Simulation summary

Calculations on substitutional Sb on the W site in amorphous W39Si23N38 (site-averaged) with PBEsol on r²SCAN geometries (remark: not checked against measurements; a learned potential made the glass; some hops differ from the host atom's; sites were chosen for an easy hop of the host's atom) yield a binding energy to a neighbouring W vacancy (positive if they attract) of 0.48 eV and an activation energy of the vacancy hop relative to W's own (barrier difference less binding) of -1.07 eV.
With transition-state theory with Eckart tunneling on ωB97M-V//ωB97X-D3(BJ) (ωB97X-V for some structures), we obtain for ReCl5 + Si2H6 → Re(SiH3)Cl4 + SiH3Cl (silylation, gas phase) (remark: not checked against measurements; a lower saddle may exist; part of the path wasn't followed, so the barrier may be higher; strong spin-orbit coupling is left out) a log10 of the rate constant in cm³ molecule⁻¹ s⁻¹ (100 °C, high-pressure limit) of -27.3, a log10 of the rate constant in cm³ molecule⁻¹ s⁻¹ (200 °C, high-pressure limit) of -24.6, a log10 of the rate constant in cm³ molecule⁻¹ s⁻¹ (300 °C, high-pressure limit) of -22.9 and a log10 of the rate constant in cm³ molecule⁻¹ s⁻¹ (400 °C, high-pressure limit) of -21.6.
With optB86b-vdW on r²SCAN geometries, we obtain for vacancy-mediated vanadium diffusion in orthorhombic rhodium monosilicide (RhSi) in Pnma (replacing rhodium, paired with a rhodium vacancy, b the shortest and c the longest axis) (remark: not checked against measurements) a solute-vacancy binding energy (positive if they attract) of 0.22 eV.
With B3LYP-D4/C-PCM with no outer waters, we obtain for aqueous [Cu(C6H5O)(H2O)] (linear, singlet, ligand bound by 1 phenolic O; ligand, in any protonation state: phenolate) a bond length from Cu to the ligand's phenolic O of 1.848 Å and a bond length from Cu to water of 1.922 Å.
With r²SCAN+rVV10, we obtain for a 5-atom Nb cluster on bare rutile TiO2(110) (lowest form found, unreacted with the surface) (remark: this method missed its lab check; rests on an intact structure that is metastable against reacting with the surface; depends on the slab's thickness) a binding energy per atom against isolated adatoms (positive if bound) of 0.81 eV, an energy to detach one atom as an isolated adatom of 0.66 eV, an energy per atom relative to the bulk metal of 1.23 eV, a binding energy per atom against free atoms (positive if bound) of 5.53 eV and an energy to split into adsorbed clusters of 3 and 2 atoms of 2.11 eV.
With binary-encounter-Bethe (BEB) theory on Hartree-Fock orbitals with an ωB97M-V threshold, we obtain for gaseous Sn(OEt) (name: ethoxotin) (remark: this method missed its lab check) a peak total electron-impact ionization cross section of 11.3 Å².
Calculations on the [1-10] step on the (110) surface of moly disilicide (MoSi2) (C11b-type, single-height unreconstructed step, vicinal (3 3 -2) slab, terrace width 11.7 Å, 3rd most stable step-edge termination in PBEsol with chemical potentials at the midpoint of their range, lowest-coordinated atom Mo (CN = 5), Si-deficient by 1 atom per step period relative to stoichiometry, Si site with CN = 7 (cutoff 3.13 Å)) with DFT (PBEsol) yield an outward displacement from the bulk site (normal to the vicinal surface) of -0.07 Å and a mean change in its bond lengths from the bulk of -1.1 %.
With r²SCAN+rVV10 with HSE06 band edges, we obtain for W on Cd's site in Mg3CdTe4 in P-43m (an ordered alloy) a zero phonon line (electron capture at charge +2) of 1.76 eV, a relaxation energy (electron capture at charge +2) of 0.35 eV, a mean phonon energy (electron capture at charge +2) of 22 meV, a lower bound on the Huang Rhys factor (electron capture at charge +2) of 15.7, a classical barrier to nonradiative capture (electron capture at charge +2) of 1.43 eV and an emission width at 300 K (electron capture at charge +2) of 0.33 eV.
With HISS, we obtain for an O vacancy with 2 N in place of 2 O beside it near the interface of amorphous Al2O3 on β-Ga2O3(-201) (1.1 Å from interface 1 on the amorphous Al2O3 side) (remark: one site in one model; one charge is only metastable; the defect moves or rebonds away from this site; includes a wider rearrangement of the stack; the same calculation in HSE06 missed its lab check) a transition level above valence band of β-Ga2O3 (0/-1) of 6.81 eV.
Calculations on the second transition state in the aqueous cleavage of the Si-N bond of Si(NH2)(OH)2-NH2 (a cluster model of silicon nitride) by F⁻ with NH4⁺ (3 further explicit waters, etchant at 1 mol/L, its parts already together, associative path; at this point: H transfer) with B3LYP-D4/C-PCM yield a Si-N distance (bond to the leaving group) of 1.810 Å and a magnitude of the imaginary frequency of 1089 cm-1.
With r²SCAN with half a core hole, we obtain for an O atom (neighbours Ga at 1.92 Å (which has 4 O), Zn at 1.94 Å (4 O), Ga at 1.98 Å (5 O), In at 2.63 Å (5 O); 3.35 Å from the defect) at an O vacancy (charge 0; the missing O was bonded to 2 In and 1 Ga; nearest metals Ga at 1.4 Å, In at 1.8 Å, In at 2.3 Å, Zn at 2.7 Å and Zn at 3.4 Å) in amorphous In-Ga-Zn oxide (In:Ga:Zn = 4:2:3) (remark: such values missed their lab check; a learned potential made the glass) a shift of the onset of the O K-edge absorption (relative to the same atom without the defect) of -0.34 eV and a shift of the centroid of the O K-edge absorption (relative to the same atom without the defect) of 0.16 eV.
Calculations on dissolved V in Re in P63/mmc with RPBE on r²SCAN geometries (remark: the same calculation in r2SCAN missed its lab check on differences between solutes) yield an equilibrium activation energy of diffusion by vacancies, from its most stable site of 4.45 eV.
Calculations on a Sr substitutional on Hf complexed with a Ti substitutional on Hf (SrHf–TiHf) in m-hafnium(IV) oxide (charge -1, spin 1/2, about C1 symmetry, nucleus: Ti with 6 O at 1.84 to 2.17 Å, part of the defect, 2.85 Å from the atom with the most spin) with hybrid DFT (HSE06) (remark: this charge is never the stable one) yield a net spin on the atom (in its Voronoi cell) of -0.018 electrons, a net s spin on the atom (in its PAW sphere) of -0.001 electrons, a net p spin on the atom (in its PAW sphere) of -0.001 electrons and a net d spin on the atom (in its PAW sphere) of -0.017 electrons.
Calculations on the reaction Ti(N(CH3)2)4(g) + 2 SiH3CH3(g) → TiSi2(s) + 2 HN(CH3)2(g) + 2 CH3NCH2(g) + 2 H2(g) + 2 CH4(g) with optB88-vdW//rev-vdW-DF2 (remark: this method missed its lab check, putting depositions too far uphill) yield an electronic reaction energy of 2.22 eV, a reaction free energy with each gas at 1 bar (200 °C) of -0.89 eV, a reaction free energy with each gas at 1 bar (300 °C) of -1.51 eV and a reaction free energy with each gas at 1 bar (400 °C) of -2.13 eV.
With ωB97M-V/C-PCM//B3LYP-D4, we obtain for the aqueous reaction S(O)2(OH)(OOH) + H16Si10 (SMILES [SiH2]1[SiH]2[SiH2][SiH]3[SiH2][SiH]1[SiH2][SiH]([SiH2]2)[SiH2]3) → H2SO4 + H16OSi10 (SMILES O[Si]12[SiH2][SiH]3[SiH2][SiH]([SiH2][SiH]([SiH2]3)[SiH2]1)[SiH2]2) (undissociated molecules at 1 mol/L in pure water, no explicit solvent) (remark: checked against only a few measurements) a Gibbs energy of reaction at 25 °C of -413.5 kJ/mol.
Calculations on the etch step (*C)Si(OH)3 + H2O(g) → *CH + Si(OH)4(g) (H2O breaking the last Si-C back bond; once the site has reacted with 2 H2O) on 4H-SiC(0001) slab whose top-layer Si atoms are each capped with a single H (computational cell spanning 0.98 nm² in the surface plane) with RPBE//r²SCAN+rVV10 (remark: not checked against measurements; on the hexagonally stacked one of this polytype's two terraces) yield an adsorption energy before reaction (negative if bound) of -0.21 eV.